Calculated properties

Calculations on Si incorporated on the Al sublattice (SiAl) (site 2 of 3) in Al3Ga2N2P3 (space group P1, no. 1) (substitution level 1/9) with SCAN+rVV10 (remark: doubtful: it includes the strain energy of another functional's geometry) yield a substitutional energy of 1.47 eV.

Calculations on a neutral Pd-on-Al antisite defect (PdAl) in Al3Co2PdZr3 (space group P31m, no. 157) (27-site supercell, all Δμ = 0 relative to the elemental phases) with DFT-HSE06 (remark: doubtful: it includes the strain energy of another functional's geometry) yield a defect formation energy of 0.49 eV.

Calculations on the neutral Pt vacancy (VPt) (next to 4 Mg and 5 Sc) in MgPt2Sc3 (space group Pmc21, no. 26) (24-site supercell, all Δμ = 0 relative to the elemental phases) with MS-PBEl (remark: doubtful: it includes the strain energy of another functional's geometry) yield a defect formation energy of 2.99 eV.

With DFT (LDA), we obtain for the Cu2LaNi (11-20) surface (space group R3m, no. 160) (6.2 Å slab) (remark: doubtful: it includes the strain energy of another functional's geometry) a surface energy σ of 1.55 J/m².

With PBEsol+DMFT, we obtain for the Hf3Mn2Pd (110) surface (space group P4/mmm, no. 123) (9.0 Å slab) (remark: doubtful: the result may owe much to the strain of another method's geometry) a long-time d-shell moment in the paramagnet (maximum over sites) of 2.591 Bohr magnetons and a largest instantaneous d-electron local moment of 3.015 Bohr magnetons.

With DFT-r2SCAN, we obtain for Sr incorporated on the Lu sublattice (SrLu) in B2Ir3Lu (space group P6/mmm, no. 191) (substitution level 1/6) an a of 5.459 Å, a unit-cell parameter c of 3.081 Å, an average of the 20 shortest interatomic distances from the doping site of 3.160 Å and a ΔV_atom/V_atom of 0.688 %.

With DFT-r2SCAN, we obtain for the BiGaO3 (11-20) surface (space group R-3, no. 148) (7.8 Å slab) an average nearest-neighbor distance of 1.974 Å, a geometric slab thickness excluding atomic radii of 6.940 Å and a shortest nearest-neighbor distance of 1.827 Å.

With DFT-HSE06, we obtain for the neutral S vacancy (VS) (next to 3 Cr and 1 Zn) in Cr4MnS8Zn (space group F-43m, no. 216) (28-site supercell, all Δμ = 0 relative to the elemental phases) (remark: doubtful: it includes the strain energy of another functional's geometry) a defect formation energy of 3.75 eV.

Calculations on K incorporated on the Ra sublattice (KRa) in As3Ra (space group C2/m, no. 12) (substitution level 1/8) with DFT-PBEsol yield a substitutional energy of 1.24 eV.

With vdW-DF2, we obtain for the (110) surface of Ti2CO (space group I41/amd) (4.5 Å film) a theoretical band gap of 0.00 eV.

With DFT-HSE06, we obtain for the CrN4Ti3 (11-20) surface (space group R-3m, no. 166) (7.4 Å slab) (remark: doubtful: the result may have an error that comes from the set-up or the analysis) a largest local magnetic moment (spin contribution) of 2.635 Bohr magnetons.

Calculations on Pb incorporated on the Li sublattice (PbLi) (3-fold site) in Li2O6TeTi (space group R3, no. 146) (substitution level 1/8) with DFT-HSE06 (remark: doubtful: it includes the strain energy of another functional's geometry) yield a substitutional energy of 5.24 eV.

With DFT (LDA), we obtain for the neutral S self-interstitial (S_i) in Hf3S2Se6Ti (space group P3m1, no. 156) (48-site supercell, all Δμ = 0 relative to the elemental phases) (remark: doubtful: it includes the strain energy of another functional's geometry) a defect formation energy of 1.70 eV.

Calculations on CoGe (space group Pnma, no. 62) with PBEsol+SOC yield a density of states N(E) averaged over approximately E_F ± 0.2 eV of 0.795 states/eV per atom.

Calculations on the (100) surface of PtNi2Ga (space group I-4m2) (7.5 Å film) with HISS yield a theoretical band gap of 0.00 eV.

Calculations on the (100) surface of Li2AcBS4 (space group I-42m) (15.8 Å film) with DFT-HSE06 yield an ionization energy of 6.63 eV.

Calculations on the CdCrIO6 (11-20) surface (space group P312, no. 149) (5.1 Å slab) with DFT-r2SCAN (remark: not the ground state) yield a largest local magnetic moment (spin contribution) of 0.867 Bohr magnetons.

With r2SCAN+rVV10, we obtain for Pt incorporated on the Ir sublattice (PtIr) (13-fold site) in Ir6MnTi5 (space group Immm, no. 71) (substitution level 1/12) a substitutional energy of 0.00 eV.

With optB88-vdW, we obtain for the neutral Ni vacancy (VNi) in Ir9NiTi2 (space group P4/mmm, no. 123) (48-site supercell, all Δμ = 0 relative to the elemental phases) (remark: doubtful: it includes the strain energy of another functional's geometry) a defect formation energy of 1.71 eV.

Calculations on Au incorporated on the Ag sublattice (Au_Ag) (site 2 of 4) in AgO3V (space group P1, no. 1) (substitution level 1/8) with vdW-DF-cx (remark: doubtful: it includes the strain energy of another functional's geometry) yield a substitutional energy of 1.40 eV.

With DFT-HSE06, we obtain for the beta-Cl3CrRb (100) surface (12.0 Å slab) (remark: not the ground state) an electron affinity (EA) of 2.02 eV.

With r2SCAN50, we obtain for the neutral O vacancy (VO) (site 7 of 8) in CsH5O8P2 (space group P-1, no. 2) (32-atom host supercell) a theoretical max. energy gap near E_F of 10.91 eV and a theoretical highest occupied to lowest unoccupied eigenvalue gap of 10.91 eV.

With DFT-r2SCAN, we obtain for a neutral Sc vacancy in Mg3ScNi4 (space group P4/mmm) (32-atom cell, from the pure elements) a defect formation energy of 3.39 eV.

Calculations on S2Sn (space group R-3m, no. 166) with rVV10 yield an a of 3.743 Å and a unit-cell parameter c of 52.55 Å. As measured, it has a = 3.64, c = 53 Å (rhombohedral R-3m).

Calculations on AlCu2Sc4Zn (space group R-3m, no. 166) with PET-MAD-S 1.6 (machine-learned potential) yield a bulk modulus B of 78 GPa.

Calculations on Mo8TaW2 (space group C2/m, no. 12) with DFT (LDA) yield a density of states N(E) averaged over approximately E_F ± 0.4 eV of 0.563 states/eV per atom.

Calculations on the MgSc2Zn (110) surface (space group P4/mmm, no. 123) (7.0 Å slab) with HISS (remark: doubtful: it includes the strain energy of another functional's geometry) yield a surface energy σ of 1.30 J/m².

With DFT-PBEsol, we obtain for Co2Cu2Mo3Ni8W (space group I4/mmm, no. 139) a density of states N(E) averaged over approximately E_F ± 0.4 eV of 1.474 states/eV per atom, a spin polarisation near the Fermi level of 13.58 %, a largest local magnetic moment (spin contribution) of 0.847 Bohr magnetons and a W2CoNi4Cu–Mo2CoNi4Cu mixing energy (P4/mmm endmembers as reference) of 2.862 meV/atom.

With DFT-PBEsol, we obtain for Rb3TaSe2Po2 (space group Fmm2) a m_e* of 0.90 m_e.

Calculations on the neutral Zn vacancy (VZn) (next to 3 Pd, 4 Pt and 1 Zn) in Pd2Pt3Zn4 (space group P-3m1, no. 164) (36-site supercell, all Δμ = 0 relative to the elemental phases) with SevenNet-0 (machine-learned potential) yield a defect formation energy of 1.71 eV.

With HISS, we obtain for InGa (space group Cmmm) a theoretical band gap of 0.00 eV.

Calculations on the Ba4CuIrZn2 (11-20) surface (space group P-6m2, no. 187) (8.9 Å slab) with GAM yield a theoretical band gap of 0.00 eV.